{"compound": "BaMgCoF₆", "space_group": "C2/c", "system": "(111)-oriented surface, top layer F, then F and Co, from the bulk band edges", "method": "r²SCAN+U", "conduction band minimum below the vacuum level [eV]": 2.19}
{"compound": "NiTa₂O₆ (nickel tantalate)", "space_group": "P4₂/mnm", "system": "(110)-oriented surface, top layer 2 O, then O, from the bulk band edges", "method": "DFT-HSE06", "conduction band minimum below the vacuum level [eV]": 4.32}